First-principles data

FeCu2 [I4/mmm] | r²SCAN | intraband plasma frequency: 7.26 eV | vF,rms: 7.04 ×10⁵ m/s | figure of merit ρ0λ: 7.50 ×10⁻¹⁶ Ω m² | smallest principal plasma frequency: 7.24 eV | highest plasma frequency ωp in any direction: 7.28 eV | figure of merit ρλ along the optimal transport axis: 7.24 ×10⁻¹⁶ Ω m²
Ba4IrAg2 [C2/m] | r²SCAN | calculated E_gap with SO coupling: 0.00 eV